DFT results

| compound | system | theory | remark | ²H quadrupole coupling C_Q (eQV_zz/h) [MHz] | asymmetry parameter of the nuclear quadrupole interaction |
|---|---|---|---|---|---|
| InGaZnO4 (amorphous, quench rate = 270 K/ps) | H atom (neighbours Zn at 1.66 Å (which has 3 O), Zn at 1.71 Å (3 O); nearest O at 2.58 and 2.72 Å) at an O vacancy holding one H (charge +1; as H on metal; the missing O was bonded to 2 In and 2 Zn; nearest metals Zn at 1.8 Å, Zn at 1.8 Å, In at 2.6 Å, In at 2.7 Å and Ga at 2.8 Å) | r²SCAN | such values missed their lab check, which had only other elements; a learned potential made the glass | 0.050 | 0.64 |